Simulation summary

| Crystal | Case | Functional | Remark | Adsorption energy (negative if bound) [eV] |
|---|---|---|---|---|
| CoCp(CO)2 adsorbed on Si(100)-(2×1), with one H on each dimer atom | associative (non-dissociative) adsorption at 0.85 nm⁻² | rev-vdW-DF2//r2SCAN+rVV10 | not checked against measurements | -0.39 |
| ZrCp(NMe2)3 adsorbed on α-cristobalite SiO2(101) with 2.4 OSiMe3 and 2.4 OH per nm² | coverage 0.61 per nm², intact | rev-vdW-DF2//r2SCAN+rVV10 | not checked against measurements; distant slab atoms move, so it may depend on the cell's size; one of several forms of this termination | -0.66 |
| NiCp2 adsorbed on bare α-Al2O3(0001) | associative (non-dissociative) adsorption at 0.73 nm⁻² | ωB97M-V//r2SCAN+rVV10 | not checked against measurements; partly dissociated, with a bond stretched by over 18% | -2.23 |